According to PET-MAD-S 1.6 (machine-learned potential), ordered Ta0.5Nb0.5Al2 (P2) has an average volume per atom of 17 Å³ per atom.
At the GFN1-xTB (tight binding) level, hcp copper (ε = +3% along [11-20], all other strain components zero) shows a lowest q = 0 optical phonon frequency ν_opt (minus sign if imaginary) of 62.11 cm^-1.
According to PBE, PdS2 (P-3m1) (remark: doubtful) has a ⟨vF⟩ of 4.218 10⁵ m/s.
According to SevenNet-0 (machine-learned potential), the strontium lead tin oxide SrPbSn2O6 (I-42m) has an average volume per atom of 14 Å³ per atom.
At the r2SCAN+rVV10 level, the Zr-Pt-Ga compound Zr6PtGa2 (P-62m) shows a density of states within about 0.2 eV of the Fermi energy of 0.968 states/eV per atom.
According to SevenNet-l3i5+D3(BJ) (machine-learned potential), the cadmium mercury zinc sulfide CdHg2Zn3S6 (Cm) has an average volume per atom of 22 Å³ per atom.
According to PBEsol, VNbCSi (R3m) has a formation energy from the elements of -0.5 eV per atom.
According to r2SCAN+rVV10, Ga4GeTe7 (P-3m1) has a formation energy from the elements of -0.2 eV per atom.
At the PBEsol level, the strontium titanium tin oxide Sr2TiSnO6 (P4/mmm) (sheared by +4.5% between the [110] and [001] axes) shows a conduction-band effective mass of 0.40 m0.
According to PBE+D3(BJ), ordered Hf0.5Zr0.5S2 (P2/m) (remark: without LO-TO splitting) has a highest phonon wavenumber at q = 0 (without LO–TO splitting) of 329 cm^-1.
At the PET-OMat-S (machine-learned potential) level, the Co-Ag compound CoAg (R-3m) (under 12 GPa pressure) shows an average volume per atom of 13 Å³ per atom.
According to PET-MAD-S 1.6 (machine-learned potential), 3R-copper gallium oxide has a single-crystal elastic constant C44 of 36.04 GPa, a Poisson's ratio (Hill) of 0.322, an isotropic aggregate VP of 6.417 km s⁻¹, a polycrystalline transverse sound velocity of 3.288 km s⁻¹ and a Debye temperature from elastic constants of 494.5 K.
According to r²SCAN, the molybdenum germanide Mo5Ge3 (I4/mcm) has an average volume per atom of 15 Å³ per atom.
At the PBE+D3 level, ordered AlAs0.5Sb0.5 (R3m) (under biaxial strain of +0.75% in the (0001) plane) (remark: without LO-TO splitting) shows a highest phonon wavenumber at q = 0 (without LO–TO splitting) of 353 cm^-1.
According to HSEsol, the scandium indium nitride Sc2InN3 (P-3m1) has a calculated band gap Eg of 1.8 eV.
At the WC level, the tin rhenium sulfide Sn3ReS8 (P-6m2) (at the lattice parameters of Mo3ReS8) shows a net magnetization of 0.0 μB per atom.